Calculated properties

* amorphous mixed oxide of indium, gallium and zinc in the atomic proportions 1:2:1, O atom (bonded to 1 In and 2 Ga; 3.02 Å from the defect) at interstitial H (charge -1; as a hydroxyl; nearest metals Ga at 2.4 Å, Zn at 2.6 Å, In at 3.0 Å, Ga at 3.1 Å and Ga at 3.5 Å): LAK on r2SCAN geometries (remark: such values missed their lab check; a learned potential made the glass; it may ionize in a larger cell; metals trap two of the electrons, and in HSE06 such forms are almost never as stable as charge +1) C_Q (e²qQ/h) of ¹⁷O 3.97 MHz